Calculated properties

Compound  Space group  System  Method  Remark  Result  measured
orthorhombic ordered Hf0.6Ti0.4C  Immm, orthorhombic  neutral vacant Hf site (site 2 of 2), 30-atom supercell  HSE06  -  electronic DOS in a window of about ±0.4 eV centered on the Fermi energy 0.207 states/eV per atom  -
CuAl2-type AgIn2  -  Ag-site Au, on 1 of 8 sublattice sites  HSEsol  -  electronic DOS in a window of about ±0.4 eV centered on the Fermi energy 0.322 states/eV per atom  -
tetragonal CoPt2Ni2  I4mm, tetragonal  neutral vacant Pt site (next to 4 Co, 4 Ni and 4 Pt), 25-atom supercell  PBEsol  -  electronic DOS in a window of about ±0.4 eV centered on the Fermi energy 1.388 states/eV per atom; spin polarization near EF -47.11 %; net spin magnetic moment per cell 18.52 Bohr magnetons; max. atomic spin moment ms 1.894 Bohr magnetons  -
D03 trimanganese silicide  -  -  r2SCAN+rVV10  doubtful: the run may have ended in a false, metastable or unconverged electronic or spin state  electronic DOS in a window of about ±0.4 eV centered on the Fermi energy 0.600 states/eV per atom; spin polarization near EF -42.04 %; max. atomic spin moment ms 1.647 Bohr magnetons  ordered moment 1.72 μB (D0_3, for Mn, 4.2 K, C site)
tetragonal Pd12In3Sn  P4/mmm, tetragonal  neutral vacant In site (site 1 of 2), 32-atom supercell  PBEsol  -  electronic DOS in a window of about ±0.4 eV centered on the Fermi energy 0.797 states/eV per atom  -
tetragonal CuHf2Bi3  P-4m2, tetragonal  Bi-site Sb (8-fold site), on 1 of 12 sublattice sites  r2SCAN+D3(BJ)+SOC  -  electronic DOS in a window of about ±0.4 eV centered on the Fermi energy 0.507 states/eV per atom  -
trigonal YbCdGe  P31m, trigonal  -  r2SCAN  doubtful: two programs disagree under PBEsol  electronic DOS in a window of about ±0.4 eV centered on the Fermi energy 3.103 states/eV per atom  -
tetragonal Au2AgIn2Sn  P-4m2, tetragonal  Sn-site Bi, on 1 of 4 sublattice sites  r2SCAN  -  electronic DOS in a window of about ±0.4 eV centered on the Fermi energy 0.337 states/eV per atom  -
hexagonal SrMg6Au4  P-6m2, hexagonal  neutral vacant Au site (9-fold site), 33-atom supercell  HSE06  -  electronic DOS in a window of about ±0.4 eV centered on the Fermi energy 0.372 states/eV per atom  -
rhombohedral Zr6NO  R-3, rhombohedral  N-site S, on 1 of 4 sublattice sites  PBEsol  -  electronic DOS in a window of about ±0.4 eV centered on the Fermi energy 0.667 states/eV per atom  -
tetragonal yttrium tetraboride  P4/mbm, tetragonal  Y-site Cd, on 1 of 8 sublattice sites  r2SCAN+SOC  -  electronic DOS in a window of about ±0.4 eV centered on the Fermi energy 0.118 states/eV per atom  -
trigonal tantalum diboride  P-3m1, trigonal  -  LDA  -  electronic DOS in a window of about ±0.4 eV centered on the Fermi energy 0.332 states/eV per atom  -
theta-Al2Cu  I4/mcm, tetragonal  Al-site Zr, x_Zr = 6.25%  PBEsol  -  electronic DOS in a window of about ±0.4 eV centered on the Fermi energy 0.316 states/eV per atom  -
monoclinic ordered TaPtSi0.5Ge0.5  Pm, monoclinic  -  r2SCAN  -  electronic DOS in a window of about ±0.4 eV centered on the Fermi energy 0.319 states/eV per atom; Hill shear modulus 82.22 GPa; Young's modulus E in the Hill approximation 217.3 GPa; mixing enthalpy with respect to P21/m TaPtGe and P21/m TaPtSi 8.439 meV/atom; Poisson's ratio νH in the Hill approximation 0.322; speed of sound (longitudinal, polycrystalline) 4.575 km/s  -
cubic Mg2YAg  F-43m, cubic  neutral vacant Ag site, 32-atom supercell  HSE12s  -  electronic DOS in a window of about ±0.4 eV centered on the Fermi energy 0.509 states/eV per atom  -
tetragonal Hf2PdAg3  P4mm, tetragonal  Pd-site Au, on 1 of 4 sublattice sites  AM05  -  electronic DOS in a window of about ±0.4 eV centered on the Fermi energy 0.411 states/eV per atom  -
TaW4S8Se2  Cm  -  r2SCAN+D3(BJ)  -  electronic DOS in a window of about ±0.4 eV centered on the Fermi energy 0.221 states/eV per atom  -
trigonal Co7PdNi2  P3m1, trigonal  Ni-site Au (site 1 of 2), x_Au = 12.5%  r2SCAN  -  electronic DOS in a window of about ±0.4 eV centered on the Fermi energy 0.760 states/eV per atom; spin polarization near EF -64.55 %; net spin magnetic moment per cell 57.53 Bohr magnetons; max. atomic spin moment ms 2.014 Bohr magnetons  -
cubic AuCu4Sn  F-43m, cubic  neutral vacant Au site, 24-atom supercell  r2SCAN+D3(BJ)  -  electronic DOS in a window of about ±0.4 eV centered on the Fermi energy 0.364 states/eV per atom  -
SnGe3  P-1  Pb substituting for Sn (next to 2 Ge and 2 Sn), 1 in 8  r2SCAN  -  electronic DOS in a window of about ±0.4 eV centered on the Fermi energy 0.069 states/eV per atom  -
monoclinic TaPt2SSe5  Cm, monoclinic  neutral vacant Se site (site 1 of 5), 36-atom supercell  HSE06+D3(BJ)  doubtful: the average over energy may be far from the value at the Fermi level itself, and can even change the other way  electronic DOS in a window of about ±0.4 eV centered on the Fermi energy 0.155 states/eV per atom  -
cubic Co3Si  Fm-3m, cubic  neutral Si-on-Co antisite (next to 8 Co), 32-atom supercell  r2SCAN-L  -  electronic DOS in a window of about ±0.4 eV centered on the Fermi energy 0.674 states/eV per atom; spin polarization near EF -34.18 %; net spin magnetic moment per cell 25.59 Bohr magnetons; max. atomic spin moment ms 1.402 Bohr magnetons  -
monoclinic CaRu2S4O2  C2, monoclinic  -  LDA  -  electronic DOS in a window of about ±0.4 eV centered on the Fermi energy 0.632 states/eV per atom  -
monoclinic Ca3Zn2Ga9  C2/m, monoclinic  Ca-site Ta (12-fold site), on 1 of 6 sublattice sites  optB88-vdW  -  electronic DOS in a window of about ±0.4 eV centered on the Fermi energy 0.329 states/eV per atom  -